formula & system & functional & remark & result \\
\hline
cluster of 3 Au atoms on the bare ZrN(100) surface & most stable configuration found, no reaction with the surface & RPBE & the same calculation in r2SCAN+rVV10 missed its lab check; the program warned about an electronic state & energy cost of splitting off one atom as an isolated adatom -0.14 eV \\
MeSH adsorbed on bare Cu2O(111) & non-dissociative adsorption, θ = 0.81 nm⁻² & r²SCAN+rVV10 & - & surface distortion energy 0.37 eV; adsorbate deformation energy 0.02 eV; adsorbate-surface interaction energy relative to the deformed fragments -1.95 eV; dispersion component of the adsorption energy from the nonlocal correlation functional -0.25 eV; ΔZPE_ads 0.06 eV; maximum harmonic frequency of the adsorbate 3155 cm^-1 \\